| Compound | Symmetry | System | Method | Remark | Result |
|---|---|---|---|---|---|
| monoclinic hafnium dioxide | P2₁/c | C-Ca pair (C_{O}–Ca_{Hf}) | hybrid DFT (HSE06) | - | binding energy (positive if they attract) (C_O(+4) + Ca_Hf(-2) → C_O–Ca_Hf(+2)) 2.56 eV; binding energy (positive if they attract) (C_O(+2) + Ca_Hf(-2) → C_O–Ca_Hf(0)) 1.68 eV; binding energy (positive if they attract) (C_O(+1) + Ca_Hf(-2) → C_O–Ca_Hf(-1)) 1.02 eV; binding energy (positive if they attract) (C_O(-1) + Ca_Hf(-2) → C_O–Ca_Hf(-3)) -0.54 eV; binding energy (positive if they attract) (C_O(-2) + Ca_Hf(-2) → C_O–Ca_Hf(-4)) -1.66 eV |
| aluminium nitride | - | Mg-Zn pair (Mg_{Al}–Zn_{Al}) | PBE0 | - | binding energy (positive if they attract) (Mg_Al(0) + Zn_Al(+1) → Mg_Al–Zn_Al(+1)) 0.17 eV; binding energy (positive if they attract) (Mg_Al(0) + Zn_Al(0) → Mg_Al–Zn_Al(0)) 0.13 eV; binding energy (positive if they attract) (Mg_Al(-1) + Zn_Al(0) → Mg_Al–Zn_Al(-1)) 0.21 eV; binding energy (positive if they attract) (Mg_Al(-1) + Zn_Al(-1) → Mg_Al–Zn_Al(-2)) -0.62 eV |
| monoclinic zirconium oxide | P2₁/c | N-Ti pair (N_{O}–Ti_{Zr}) | PBE0 | - | binding energy (positive if they attract) (N_O(+4) + Ti_Zr(0) → N_O–Ti_Zr(+4)) 0.75 eV; binding energy (positive if they attract) (N_O(+2) + Ti_Zr(0) → N_O–Ti_Zr(+2)) 0.67 eV; binding energy (positive if they attract) (N_O(-1) + Ti_Zr(0) → N_O–Ti_Zr(-1)) 0.12 eV; binding energy (positive if they attract) (N_O(-1) + Ti_Zr(-1) → N_O–Ti_Zr(-2)) -0.27 eV |
| zinc monoxide | - | Cu-N pair (Cu_{Zn}–N_{O}) | hybrid DFT (HSE06) | the host may rearrange around N_O(+3) | binding energy (positive if they attract) (Cu_Zn(0) + N_O(+3) → Cu_Zn–N_O(+3)) 1.03 eV |
| bixbyite indium sesquioxide | Ia3̄ | Hf-vacancy pair (Hf_{In}–Va_{In}) | PBE0 | - | binding energy (positive if they attract) (Hf_In(+1) + v_In(-3) → Hf_In–v_In(-2)) 1.50 eV |
| ordered Hf₀.₅Zr₀.₅O₂ | Pc | Mg-vacancy pair (Mg_{Hf}–Va_{O}), an ordered alloy | DFT (r2SCAN) | the host may rearrange around Mg_Hf–v_O(+2); a lower state of Mg_Hf–v_O(+2) may be missing; the host may rearrange around Mg_Hf(0) | binding energy (positive if they attract) (Mg_Hf(0) + v_O(+2) → Mg_Hf–v_O(+2)) 1.37 eV |
| α-quartz SiO2 | P3221 | Hf on Si's site next to N on O's site | hybrid DFT (HSE06) | the host may rearrange around Hf_Si–N_O(+4); Hf_Si–N_O(+4) may not be converged | binding energy (positive if they attract) (Hf_Si(0) + N_O(+1) + 3 h⁺ → Hf_Si–N_O(+4)) 1.84 eV |
| 4H-SiC | P63mc | S on C's site next to interstitial C | DFT (r2SCAN) | S_C–C_i(0) has rearranged away from the named sites | binding energy (positive if they attract) (S_C(+1) + C_i(-1) → S_C–C_i(0)) 2.39 eV |
| alpha-Al2O3 | R-3c | La on Al's site next to interstitial Cu | hybrid DFT (HSE06) | - | binding energy (positive if they attract) (Fermi level at mid-gap) 0.33 eV; binding energy (positive if they attract) (between neutral defects) 0.73 eV |